Calculated properties

When a neutral vacancy on the K sublattice in I5K2Li3 (C2/m) (30-atom host supercell, chemical potentials taken from the elemental phases) is calculated with SCAN (remark: doubtful: it includes the strain energy of another functional's geometry), the defect formation energy is 4.46 eV. When a (10-10) film of RuZn2Si (about 10 Å thick (on the ordered crystal's own axes), with Co for the outermost Ru) is calculated with BEEF-vdW, the vacuum work function is 4.44 eV. We ran r²SCAN on FePd5 (Cmmm) and found that its calculated bandgap is 0.00 eV. When Sc substituting for W (site 1 of 2) in monoclinic WO3 (P21/c) (1 in 8) is calculated with GGA-PBEsol, the ΔE_sub is 3.43 eV. When CuNi2Ti (P4/mmm) is calculated with GGA-PBEsol, the average DOS within approximately ±0.4 eV of the Fermi level is 0.512 states/eV per atom. We ran r²SCAN on Ni on the Cu site (next to 3 Ag and 9 Cu) in AgCo2Cu3 (P3m1) (with 16.7% nickel) and found that its average DOS within approximately ±0.4 eV of the Fermi level is 0.563 states/eV per atom and its highest spin moment of any atom is 1.952 μB. We ran MS-B86bl on Cr2Se2ClI (Pmm2) (remark: doubtful) and found that its conduction-band effective mass is 0.57 mₑ. When a neutral vacancy on the Fr sublattice in F3FrMn (Pm-3m) (30 atoms per supercell) is calculated with GGA-PBEsol, the mean radial displacement of the defect's first coordination shell (positive outward) is -0.014 angstrom and the displacement d_max of the most displaced host atom is 0.182 angstrom. When NiAs-type palladium monotelluride(11-20) surface (10.4-Å-thick slab) is calculated with HSE12s, the calculated bandgap is 0.00 eV. Experiment gives bulk PdTe (NiAs type, P63/mmc) a band gap of 0 eV (a metal, no gap). When Cd substituting for Au in Au2Pd3Sn2 (C2/m) (1 in 8) is calculated with r2SCAN+SOC, the average DOS within approximately ±0.4 eV of the Fermi level is 0.351 states/eV per atom. We ran r2SCAN+D3(BJ) on a neutral vacancy on the S sublattice in Hf2SSe3 (P3m1) (24-atom host supercell, chemical potentials taken from the elemental phases) and found that its defect formation energy is 4.76 eV. We ran v2-sregTM on BaGe2IrRu (I-4m2) and found that its average DOS within approximately ±0.4 eV of the Fermi level is 0.405 states/eV per atom. When an atomically thin sheet of Pt2S2Se4Zr (Cm) (4-layer stack) is calculated with LDA (remark: doubtful), the ionisation energy is 5.78 eV. We ran LDA on CuHfSi2(100) surface (P4/nmm) (5.5-Å-thick slab) (remark: doubtful: it includes the strain energy of another functional's geometry) and found that its specific surface energy is 2.30 J/m^2. We ran M08-SO on a neutral vacancy on the P sublattice (site 3 of 4) in In5NP4 (Cm) (30 atoms per supercell) (remark: doubtful) and found that its net μ_spin per cell is 0.500 μB and its highest spin moment of any atom is 0.129 μB. When a neutral Fe-on-Al antisite in Li2FeAlO4 (Pmn21) (32-atom cell, from the pure elements) is calculated with WC (remark: doubtful: it includes the strain energy of another functional's geometry), the defect formation energy is 5.00 eV.